Calculated properties

When cubic ScB12 (110) grown on orthorhombic GeS (001) is calculated with r2SCAN+rVV10, the shortest film–substrate distance is 1.86 Å and the interface dipole potential step ΔV is 1.10 eV.
We ran r2SCAN+rVV10 on hexagonal SrAg5 (0001) grown on monoclinic AlGa3N4 (010) [wurtzite (11-20)] and found that its shortest film–substrate distance is 2.25 Å and its interface dipole potential step ΔV is -0.561 eV.
We ran r2SCAN+rVV10 on Cmcm YGe(001) on P21/c Ca3WO6(10-1) and found that its shortest film–substrate distance is 2.08 Å and its interface dipole potential step ΔV is 0.356 eV.
We ran r2SCAN+rVV10 on Fm-3m Ag(111) on P-3m1 HfSe2(0001) and found that its shortest film–substrate distance is 2.78 Å and its interface dipole potential step ΔV is -0.448 eV.
When P42/mnm IrO2(110) on P42/mnm SnO2(100) is calculated with r2SCAN+rVV10, the shortest film–substrate distance is 2.06 Å and the interface dipole potential step ΔV is -0.744 eV.
We ran r2SCAN+rVV10 on fcc Ag (111) grown on orthorhombic CaH2 (100) and found that its shortest film–substrate distance is 1.84 Å and its interface dipole potential step ΔV is 1.35 eV.
We ran r2SCAN+rVV10 on tetragonal CuAlS2 (101) grown on tetragonal Pb2ZrTiO6 (100) [perovskite (110)] and found that its shortest film–substrate distance is 1.74 Å.
We ran r2SCAN+rVV10 on Fm-3m Au(100) on I4/mmm Rb2HgO2(001), fit 2 and found that its shortest film–substrate distance is 3.40 Å and its interface dipole potential step ΔV is 2.23 eV.